{"formula": "In₂SbTi₅", "sg": "No. 140", "xc": "r2SCAN+rVV10", "remark": "the crystal is unstable", "energy liberated on incorporation of F₂ [eV per molecule]": 11.44}
{"formula": "Al₈Ca₃Sc", "sg": "No. 115", "xc": "r2SCAN", "remark": "the crystal is unstable", "energy liberated on incorporation of F₂ [eV per molecule]": 12.85}